formula & space group & system & method & remark & result & lab value \\
\hline
Zr3Nb2Ir3 & P63/mcm & - & r2SCAN meta-GGA & - & formation energy -0.8 eV per atom & - \\
ScGaS3 & P61 & (11-21) surface & r2SCAN meta-GGA & - & surface energy 0.6 J/m² & - \\
monoclinic CaScB$_3$O$_7$ & #4 & - & r2SCAN meta-GGA & - & volume 9 Å³ per atom & - \\
alpha-strontium metatantalate & - & - & r2SCAN meta-GGA & - & shear modulus 82 GPa; Young's modulus 205 GPa & - \\
monoclinic ScHf$_3$S$_6$ & #12 & - & r²SCAN+rVV10 & - & bulk modulus 80 GPa & - \\
triclinic Sn$_{17}$Ge$_2$ & #1 & temperature: 300 & HSE06 hybrid DFT & - & share of the heat-carrying phonons' scattering that is by four-phonon collisions at 300 K by the Boltzmann equation in HSE06 27.9 %; free path beyond which half of the heat is carried at 300 K by the Boltzmann equation in HSE06 26.2 nm & - \\
orthorhombic Cr$_2$O$_3$F & #38 & - & r2SCAN meta-GGA & - & bulk modulus 212 GPa & - \\
orthorhombic La$_2$CuSbSe$_4$S & #62 & - & r²SCAN+rVV10 & - & magnetic moment 0.0 μB per atom & - \\
rhombohedral Pa$_2$PbC & #166 & - & HSE06, intrinsic part, bands filled at 300 K & - & spin Hall conductivity in HSE06 -697 ħ/e S/cm; spin Hall conductivity in HSE06 with the spin along its own flow 135 ħ/e S/cm & - \\
triclinic K$_3$MoO$_4$ & #2 & - & r²SCAN+U & - & formation energy -2.0 eV per atom & - \\
tetragonal RbNbO$_3$ (rubidium niobate) & #99 & - & r²SCAN with independent particles and HSE06's gap, where absorption reaches 1 per μm & by direct transitions alone, 0.88 eV above the indirect gap & photon energy at which absorption reaches 1 per μm 3.74 eV & - \\
tetragonal VBO$_4$ & #82 & carriers: holes & PBEsol, with the gap widened to HSE06's & - & electronic permittivity with the gap widened to HSE06's 3.2; static permittivity with the gap widened to HSE06's 6.9 & - \\
trigonal Lu$_2$ZnS$_4$ & #156 & - & r²SCAN+rVV10 & - & density 5.80 g/cm³; energy above competing phases 23 meV/atom; cohesive energy 5.23 eV/atom & - \\
orthorhombic TaOsAs & #62 & (100) slab & r²SCAN+rVV10 & - & work function 4.3 eV & - \\
rhombohedral AgTaO$_3$ (silver tantalate) & #167 & (01$\bar{1}$5) slab & r2SCAN meta-GGA & - & surface energy 1.0 J/m² & - \\
orthorhombic La$_2$Pd$_3$Si$_5$ & #72 & - & r2SCAN meta-GGA & - & density 6.77 g/cm³; energy above competing phases -30 meV/atom; cohesive energy 5.22 eV/atom; states at Fermi level 0.26 per eV per atom & - \\
tetragonal NaPt$_3$P & #129 & - & DFT (PBEsol) & - & shear modulus 59 GPa; Young's modulus 158 GPa & - \\
PbCu2WO6 & Cmcm & - & Boltzmann equation in r²SCAN+U & - & share of the lattice thermal conductivity that is tunnelling between modes in r2SCAN+U at 300 K 10 %; mean width of the phonons, as a share of their frequency, in r2SCAN+U at 300 K 3.1 % & - \\
tetragonal BaAg$_2$GeS$_4$ & #121 & - & HSE06 hybrid DFT & - & computed band gap 1.7 eV & band gap 2.12 eV (tetragonal) \\
Sc6Au5 & Immm & (011) surface & r2SCAN meta-GGA & - & work function 3.2 eV & - \\
tetragonal Zn$_2$GeAs$_2$I$_2$ & #115 & - & r²SCAN+rVV10 & - & bulk modulus 29 GPa & - \\
cubic Zr$_6$PtPb & #210 & - & r2SCAN meta-GGA & - & magnetic moment 0.0 μB per atom & - \\
monoclinic Si$_{13}$F$_{42}$ & #6 & - & HSE06 hybrid DFT & - & computed least direct gap 3.14 eV; density 1.73 g/cm³; energy above competing phases 51 meV/atom & - \\
orthorhombic KBeAlAsP & #44 & - & r²SCAN+rVV10 & - & volume 21 Å³ per atom & - \\
hexagonal TcSi & #187 & - & r2SCAN meta-GGA & - & formation energy -0.5 eV per atom & - \\
trigonal PtHf$_5$Zr$_6$S$_{24}$ & #162 & - & HSE06+D3 & - & volume 21 Å³ per atom & - \\
orthorhombic LaNb$_2$B$_6$ & #71 & - & r2SCAN meta-GGA & - & phonon-limited resistivity at 300 K along the best direction in r2SCAN 20.29 μΩ cm; ratio of the highest to the lowest resistivity by direction in r2SCAN 1.59; phonon-limited resistivity at 77 K by Ziman's formula 1.96 μΩ cm; rise of the phonon-limited resistivity with temperature at 300 K in r2SCAN 0.466 % per K; Drude lifetime of the electrons at 300 K in r2SCAN 9.7 fs; plasma energy in r2SCAN 4.55 eV & - \\
cubic La$_4$O$_3$N & #221 & - & r2SCAN meta-GGA & - & width of the clear window above the lowest plasmon 0.00 eV; width of the hyperbolic range of photon energy 0.00 eV; chroma C* 56; lightness L* 73; redness a* 13; yellowness b* 55 & - \\
GeSb4SiO7(BO3)2 & P1 & (1-10) surface & r2SCAN meta-GGA & may be polar & surface energy 0.5 J/m² & - \\
rhombohedral TiTa$_3$O$_6$ & #148 & - & r²SCAN+U & - & formation energy -2.8 eV per atom & - \\
rhombohedral Ca$_2$SnGeO$_6$ & #146 & - & HSE06 hybrid DFT & - & computed least direct gap 5.32 eV; computed band gap with spin-orbit coupling 5.11 eV & - \\
rhombohedral NaErO$_2$ & #166 & - & r2SCAN meta-GGA & - & bulk modulus 96 GPa & - \\